With PBEsol ΔSCF on r2SCAN+rVV10 geometries, we obtain for a Mg atom (bonded to 6 C, and to 2 F of the surface) of intact adsorbed MgCp2 on a-Al2O3 (7.2 F/nm²) (coverage 0.90 per nm²) (remark: its lab check passed, but had no case like this; one small patch, and a learned potential made the glass; the surface is metastable, as it has a lower form; partly dissociated, with a bond stretched by over 18%; its calibration, in a metal, may not carry over; a bond of the surface opens) an E_B(Mg 2p3/2) (adsorbate-free surface E_vac = 0, calibrated to one experimental line) of 57.29 eV.